B3LYP-D4/C-PCM with no outer waters gives aqueous-phase [Y(OH)₃(H₂O)₄] (capped octahedral, singlet) a shortest bond length from Y to hydroxide of 2.193 Å, a longest bond length from Y to hydroxide of 2.251 Å, a shortest bond length from Y to water of 2.476 Å and a longest bond length from Y to water of 2.614 Å.